Calculated properties

Calculations on Ca2AlO3Cl in P4/nmm with PBE0 yield a formation energy of -3.0 eV per atom.